monoclinic Si6CN7 (space group Pm, monoclinic), far configuration / LDA (remark: doubtful: it includes the strain energy of another functional's geometry) / energy of the pair relative to the two isolated defects: -0.052 eV
Al (space group I4/mmm), Fe substituting for Al, 1 in 36 / PBEsol / ΔE_sub: -0.3 eV
HfTi2N3 (space group P-3m1), neutral Hf-on-Ti antisite, 24-atom cell / PBEsol / density of electronic states g(E) within roughly 0.4 eV on either side of the Fermi level: 0.347 states/eV per atom
TaW3 (space group Cmmm), (010) surface, 4.5 Å film / vdW-DF-C09 / calculated energy band gap: 0.0 eV
monoclinic Pt4GeSi (100) (space group C2/m, monoclinic), 13.3 Å thick film / PBEsol / mean NN distance: 2.426 Å / slab thickness between the outermost nuclei: 11.06 Å / shortest interatomic distance: 2.343 Å
GeSb4Te4 (space group P-3m1), Pb substituting for Sb (6-fold site), 1 in 16 / revPBE (remark: doubtful: it includes the strain energy of another functional's geometry) / ΔE_sub: -0.8 eV
NaNbO3 (space group R3c), (11-20) surface, 8.2 Å film / PBE0@PBE / calculated energy band gap: 5.4 eV; vs observed: bulk NaNbO3 (Pbcm): band gap = 3.4 eV (approximate typical value)
hexagonal Ge3C (11-20) (space group P-6m2, hexagonal), 3.6 Å thick film / PBE+D3(BJ) (remark: doubtful: it includes the strain energy of another functional's geometry) / surface energy γ: 0.4 J/m^2
cubic sodium lithium hydride (Na3LiH4) (space group Pm-3m, cubic) / PW91 (remark: doubtful: it includes the strain energy of another functional's geometry) / mixing energy relative to NaH and LiH in the Fm-3m structure: 42.91 meV/atom
SnTi2O6 (space group C2) / WC / calculated largest energy gap near the Fermi level: 3.609 eV / calculated electronic gap between occupied and empty levels: 3.609 eV
Nb2O5 (niobium(V) oxide), neutral vacant Nb site (Va(Nb)) (5-fold site) in a sheet, cell size N_atoms = 28 / HSE06 (remark: doubtful) / calculated largest energy gap near the Fermi level: 2.164 eV
monoclinic PdPt3Ge2Si2 (space group Pm, monoclinic) / LDA / density of electronic states g(E) within roughly 0.4 eV on either side of the Fermi level: 0.263 states/eV per atom